| Compound | Symmetry | Case | Theory | Remark | Result |
|---|---|---|---|---|---|
| ZrPb | Pnma | - | r2SCAN | - | volume 25 Å³/atom |
| ordered Mg0.5Zn1.5LaAl2 | C222 | Ga incorporated on the Al sublattice (site 1 of 3), 1 out of 12 | WC | doubtful: it includes the strain energy of another functional's geometry | energy of substitution -0.1 eV |
| KLiMgO2(110) surface | C2/m | 9.5 Å thick film | r2SCAN | - | γ_surf 1.3 J/m² |
| CdInPS(11-20) surface | R3m | 4.1 Å thick film | r2SCAN | - | VBM depth below vacuum 5.9 eV |
| Ta2Se | P4/nmm | Pt incorporated on the Ta sublattice (13-fold site), 1 out of 16 | r2SCAN+D3(BJ)-ATM | - | energy of substitution 0.0 eV |
| YSb4Te7 | P-3m1 | Si incorporated on the Sb sublattice (6-fold site), 1 out of 12 | PBEsol | doubtful: it includes the strain energy of another functional's geometry | energy of substitution 0.2 eV |
| YGeS(100) surface | I4/mmm | 7.5 Å thick film | HSE06 | doubtful: it includes the strain energy of another functional's geometry | γ_surf 1.0 J/m² |
| Zr3Ni8Al | Cm | - | r2SCAN | - | lattice constant a 8.362 Å; unit-cell parameter b 4.829 Å; unit-cell edge length c 8.371 Å |